First-principles data

[HSE06@PBE] wurtzite aluminum antimonide(10-10) surface, thickness t = 7.5 Å: calculated Eg^dir = 1.698 eV; vs experiment: bulk AlSb (phase not stated): smallest direct gap = 2.3 eV (0 K, at zone centre)
[GGA-PBEsol] SnPtSe4 (space group P2/m), sheet, 2 layers: calculated Eg^dir = 0.881 eV
[PBE0@PBE] ordered Hf0.5Zr0.5O2(010) surface (space group P21/m), thickness t = 3.6 Å: calculated Eg^dir = 6.211 eV
[HSE06@PBE] alpha-lithium aluminate: calculated Eg^dir = 8.165 eV